Formula & Symmetry & Theory & Remark & Result \\
\hline
tetragonal MgBaRb$_2$Sb$_2$ & P$\bar{4}$m2 & PET-OMAD-S (machine-learned potential) & - & elastic modulus C$_{44}$ 5.59 GPa; Poisson's ratio (Hill) 0.317; longitudinal wave speed c$_L$ in a polycrystal 2.638 km s⁻¹; isotropic aggregate V$_S$ 1.366 km s⁻¹; θ$_D$ from elastic constants 132.3 K \\
ZrMo2N & P4/nmm & PET-OMAD-S (machine-learned potential) & - & elastic modulus C$_{44}$ 92.79 GPa; Poisson's ratio (Hill) 0.294; longitudinal wave speed c$_L$ in a polycrystal 6.698 km s⁻¹; isotropic aggregate V$_S$ 3.617 km s⁻¹; θ$_D$ from elastic constants 502.5 K \\
tetragonal NiCo$_2$W & I4/mmm & SevenNet-0 (machine-learned potential) & - & elastic modulus C$_{44}$ 120.0 GPa; Poisson's ratio (Hill) 0.366; longitudinal wave speed c$_L$ in a polycrystal 5.148 km s⁻¹; isotropic aggregate V$_S$ 2.367 km s⁻¹; θ$_D$ from elastic constants 348.3 K \\
tetragonal Al$_8$NiTi$_2$ & P4/mmm & EAM (force field) & - & elastic modulus C$_{44}$ 22.39 GPa; Poisson's ratio (Hill) 0.366; longitudinal wave speed c$_L$ in a polycrystal 5.296 km s⁻¹; isotropic aggregate V$_S$ 2.435 km s⁻¹; θ$_D$ from elastic constants 316.4 K \\
tetragonal PtMoNb$_2$ & P4/mmm & MACE-MPA-0 (machine-learned potential) & - & elastic modulus C$_{44}$ 56.79 GPa; Poisson's ratio (Hill) 0.367; longitudinal wave speed c$_L$ in a polycrystal 4.992 km s⁻¹; isotropic aggregate V$_S$ 2.287 km s⁻¹; θ$_D$ from elastic constants 299.8 K \\
cubic AlNiAgMg & F$\bar{4}$3m & DFT (PBEsol) & - & elastic modulus C$_{44}$ 65.13 GPa; direction-averaged Drude plasma frequency 7.256 eV; bulk resistivity × MFP, directional mean 8.457 10⁻¹⁶ Ω m²; Poisson's ratio (Hill) 0.334; longitudinal wave speed c$_L$ in a polycrystal 5.191 km s⁻¹; isotropic aggregate V$_S$ 2.592 km s⁻¹ \\
rhombohedral GaAu$_2$Sr & R$\bar{3}$m & SevenNet-0 (machine-learned potential) & - & elastic modulus C$_{44}$ 18.31 GPa; Poisson's ratio (Hill) 0.368; longitudinal wave speed c$_L$ in a polycrystal 2.926 km s⁻¹; isotropic aggregate V$_S$ 1.336 km s⁻¹; θ$_D$ from elastic constants 154.7 K \\
DyMn2O6 & P-31m & SevenNet-0 (machine-learned potential) & not the ground state & elastic modulus C$_{44}$ 61.99 GPa; Poisson's ratio (Hill) 0.314; longitudinal wave speed c$_L$ in a polycrystal 6.113 km s⁻¹; isotropic aggregate V$_S$ 3.183 km s⁻¹; θ$_D$ from elastic constants 466.8 K \\